Task: estimate the PBE+D3(BJ) result for MgSiN2 (space group R3m) (remark: doubtful: it includes the strain energy of another functional's geometry).
Answer: ΔHf -0.9 eV atom⁻¹

Q: What does PBE+D3(BJ) give for CdSiN₂ (space group P-6m2)?
A: The ΔHf is 1.0 eV atom⁻¹.

Q: What does GGA-PBE give for VWSi₂ (space group Pmm2)?
A: The ΔHf is -0.2 eV atom⁻¹.

Task: estimate the SevenNet-l3i5 (machine-learned potential) result for Ni₂CoFe (space group R-3m).
Answer: ΔHf 0.0 eV atom⁻¹